DFT results

We ran r²SCAN-D4/SMD//B3LYP-D4 on H3PO4 attack on a Sn(OH)3-OSn(OH)3 cluster representing SnO2 with Sn–O bond rupture in aqueous medium (3 further explicit waters, etchant at 1 mol/L, a path on which the metal first binds the new group) (remark: this method missed its lab check; the vibrations don't confirm a saddle; includes the metal's uptake of water; the metal may hold too few waters; forms with a further bridge, which can be much lower, were left out) and found that its activation free energy ΔG‡ from the isolated reactants to TS1 at 25 °C (H transfer with formation of the Sn-O bond) is -82.8 kJ mol⁻¹. We ran r²SCAN+rVV10 on XeF2 adsorbed on amine-functionalized monoclinic HfO2(001) with bridging NH2 and bridging OH at 3.8 and 3.8 per nm², respectively (coverage 0.95 per nm², reacted: split into Xe (unbound) and 2 × F (on Hf), 2 Xe-F bonds opened) (remark: not checked against measurements; the surface is metastable, as it has a lower form; other products may be lower) and found that its energy of reactive adsorption from the gas phase, negative for exothermic adsorption is -3.44 eV. When one adsorbed Zn atom on an Cu(110) substrate is calculated with transition-state theory on PBEsol with r²SCAN+rVV10's prefactor (remark: the same calculation in r2SCAN+rVV10 missed its lab check on barriers; the prefactor is assumed, and may be tenfold off), the atomic exchange rate per path, adatom with surface atom, at 25 °C is 9.2e+06 s⁻¹, the atomic exchange rate per path, adatom with surface atom, at 100 °C is 1.1e+08 s⁻¹, the atomic exchange rate per path, adatom with surface atom, at 250 °C is 1.9e+09 s⁻¹ and the atomic exchange rate per path, adatom with surface atom, at 400 °C is 9.1e+09 s⁻¹. When heavily doped Si (Fd-3m) with Be substituting for 0.781% of the host atoms (3.9×10²⁰ cm⁻³) (periodic array of neutral dopants, at the undoped r2SCAN lattice, no spin-orbit coupling) is calculated with LAK on r²SCAN geometries (remark: not checked against measurements; the mass is rough, as the band is strongly mixed), the v_doped/v_undoped (band velocity at the Fermi surface, supercell folding corrected) is 0.90. When an O atom (bonded to 2 Ga and 1 Zn at 1.84 to 1.94 Å) in a-GaZnO (Ga:Zn = 1:2) (defect-free, quenched sample 5) is calculated with HSE06 on r²SCAN geometries (remark: such values missed their lab check; a learned potential made the glass), the ¹⁷O quadrupolar coupling constant C_Q is 5.16 MHz. When Rh_Ru in the outermost atomic layer of Ru(10-10) is calculated with rev-vdW-DF2 (remark: this method missed its lab check on pure metals), the formation energy of substitutional Rh on the Ru site (referenced to the elemental solids) is -0.39 eV and the solute segregation energy (zero at the corresponding site 4.6 Å deep, negative where this site is more stable) is -0.33 eV. When aqueous-phase Si–O bond breaking in the Si(OH)3-OB(OH)2 borosilicate-glass cluster model by HF and H3PO4 (3 further explicit waters, etchant at 1 mol/L, its parts already together, an alternative to the lowest path found, associative path) is calculated with r²SCAN-D4/SMD//B3LYP-D4 (remark: this method missed its lab check), the activation free energy at 25 °C (largest rise from the reactants or any earlier minimum) is 51.9 kJ mol⁻¹. We ran r²SCAN on Fe on Al's site in wurtzite AlN (space group P63mc) (net spin 5 μB at charge 0 and 4 μB at charge -1) (remark: this method missed its lab check) and found that its (0/−) CTL above the VBM is 3.09 eV and its (0/−) CTL below the CBM is 1.81 eV. Measurements on AlN (P63mc) find a defect level above the valence band of 3 eV (polycrystal, for Fe, acceptor, (-/0) transition, photoluminescence excitation spectroscopy) and a defect level above the valence band of 3 eV (for Fe, acceptor, (-/0), Al site, photoluminescence excitation spectroscopy). We ran HSE06 on r²SCAN+rVV10 geometries on polar orthorhombic (Pca21) HfO2 with Al on 3.12% of the cation sites, Y on 3.12% of the cation sites and compensating vacancies on 1.56% of the O sites (stress-free, one quasi-random Hf30AlYO63 cell, uniform polarization reversal through the tetragonal structure) (remark: not checked against measurements; the tetragonal structure is distorted) and found that its ferroelectric switching energy barrier is 52.7 meV per formula unit. We ran GGA-PBEsol on cubic RuSi (space group Pm-3m, cubic) (in shear on (001) along [100], other stresses relaxed) (remark: not checked against measurements; in r2SCAN an instability sets in before the peak) and found that its engineering shear strain γ at the ideal shear strength is 31.5 %. When the reaction Zr* + 4 F* + 2 HI(g) → Zr vacancy + ZrF2I2(g) + 2 HF(g) at a top Zr atom (originally bonded to 6 F) on amorphous-state ZrF4 (1.39 nm² cell) is calculated with rev-vdW-DF2//r²SCAN+rVV10 (remark: r2SCAN+rVV10 missed its lab check on which materials etch; one site of one small amorphous model), the ΔE_rxn per atom removed (overall reaction) is 3.11 eV. When Zn on Y's site in cubic Y2O3 (space group Ia-3) (charge -2, spin 1/2, on the Y site with 6 O at a mean 2.28 Å, about C1 symmetry, nucleus: Y with 6 O at 2.25 to 2.35 Å, 3.17 Å from the atom with the most spin) is calculated with HSE06 (remark: this charge is never the stable one), the Voronoi spin population of the atom is 0.080 electrons, the atomic s spin population ρ_s (PAW sphere) is 0.005 electrons, the p contribution to the site's PAW-sphere spin magnetisation is 0.016 electrons, the N_d↑ − N_d↓ in the atom's PAW sphere is 0.040 electrons and the f-orbital spin population in the atom's PAW sphere is 0.005 electrons.